Within DFT-LDA, C26H26S2 (space group P-1) (at 4 GPa) is found to have a calculated minimum vertical band gap of 2.043 eV.
Within DD-r²SCANH, La₂MoN₆W (space group R3, rhombohedral) (using the Lu₂MoWN₆ cell parameters) is found to have a calculated minimum vertical band gap of 1.796 eV and a median energy of optical excitations of 4.403 eV.
Within HSE06 hybrid DFT, Cu₂O₃S (space group P2₁/c, monoclinic) ((010) in-plane biaxial strain of +0.8%) is found to have a calculated minimum vertical band gap of 3.472 eV and a median energy of optical excitations of 8.491 eV.
Within mBJ, S₃Sn₄Te (space group Amm2, orthorhombic) ((100) in-plane biaxial strain of -0.8%) (remark: doubtful: the gap is so narrow that the bands may be crossed or inverted) is found to have a calculated minimum vertical band gap of 0.018 eV.